Computed values

Co(0001), with a full layer of H in fcc hollows versus amorphous SiO2 with 4.1 OH per nm², initial uptake of Mo(CO)6 with no inhibitor, precursor at 10 Pa by transition-state theory on optB88-vdW//r2SCAN+rVV10 (no better than guessing on published processes) (remark: r2SCAN+rVV10 missed its lab check on sticking probabilities; first steps on ideal surfaces, not a film's selectivity; one patch of a glass that a learned potential made; the limits are for a further step that takes 1 s or no time; the slab has a lower form; this approach missed its lab check on selectivity) => lower limit of log10 of the uptake rate on H-precovered Co divided by that on SiO2 at 150 °C -11.3, lower limit of log10 of the uptake rate on H-precovered Co divided by that on SiO2 at 250 °C -11.7, lower limit of log10 of the uptake rate on H-precovered Co divided by that on SiO2 at 350 °C -11.9, upper limit of log10 of the uptake rate on H-precovered Co divided by that on SiO2 at 150 °C -7.1, upper limit of log10 of the uptake rate on H-precovered Co divided by that on SiO2 at 250 °C -5.8, upper limit of log10 of the uptake rate on H-precovered Co divided by that on SiO2 at 350 °C -4.9